When monoclinic LiCuO$_2$ [No. 12] (temperature: 300, mass of: Li, mass: 23.0) is calculated with Boltzmann equation in r2SCAN+U, with Li's mass set to 23, the mean lattice thermal conductivity at 300 K by the Boltzmann equation in r2SCAN+U, with one element's mass changed is 11.00 W/(m K), the lattice thermal conductivity in its best direction at 300 K by the Boltzmann equation in r2SCAN+U, with one element's mass changed is 22.97 W/(m K), the lattice thermal conductivity in its worst direction at 300 K by the Boltzmann equation in r2SCAN+U, with one element's mass changed is 3.98 W/(m K), the ratio of the best direction's lattice thermal conductivity to the worst's at 300 K by the Boltzmann equation in r2SCAN+U, with one element's mass changed is 5.78, the mean lattice thermal conductivity with one isotope of each element at 300 K by the Boltzmann equation in r2SCAN+U, with one element's mass changed is 11.26 W/(m K) and the mean width of the phonons, as a share of their frequency, at 300 K by the Boltzmann equation in r2SCAN+U, with one element's mass changed is 3.18 %.
We ran r2SCAN on hexagonal Sc$_4$Mo$_5$C$_9$ [No. 187] and found that its bulk modulus is 264 GPa.